GaBN2 [Pmma] by r²SCAN+rVV10 -> density 3.873 g/cm³, mean distance to the nearest neighbour 1.543 Å, lattice constant a 6.652 Å, lattice constant b 2.765 Å, lattice constant c 5.061 Å, mean distance from the Ga site to its 3 nearest neighbours 1.801 Å
In₂Pd₂AgAu [P3m1] by PBEsol+SOC -> calculated band gap 0.00 eV
Nb₄SrBaO₁₂ [P2/m], +1.2% isotropic strain within the (100) plane by r²SCAN -> electron effective mass 0.82 m_e
ZnCdAl4O8 [F-43m], at 8 GPa by SCAN -> calculated band gap 4.08 eV